{"compound": "Sc4Rh2AuCu(10-10) slab", "space_group": "R-3m", "system": "film 5.3 angstroms in thickness", "method": "SOGGA", "remark": "doubtful: it includes the strain energy of another functional's geometry", "surface energy [J/m²]": 1.7}
{"compound": "CrSnO4(100) slab", "space_group": "I-4m2", "system": "film 5.7 angstroms in thickness", "method": "BEEF-vdW", "remark": "doubtful: it includes the strain energy of another functional's geometry", "surface energy [J/m²]": 0.7}
{"compound": "CoPt2Ni3", "space_group": "Cm", "system": "(010) surface, 3.9 Å film", "method": "MACE-MPA-0 (machine-learned potential)", "surface energy [J/m²]": 2.1}
{"compound": "VPtB(001) slab", "space_group": "Cmcm", "system": "film 10.2 angstroms in thickness", "method": "HSE06 hybrid DFT", "remark": "doubtful: it includes the strain energy of another functional's geometry", "surface energy [J/m²]": 3.0}